crystal & space group & functional & B_0 [GPa] \\
\hline
cubic Au-Al-Ga compound AuAlGa & F-43m, cubic & DFT (PBEsol) & 106 \\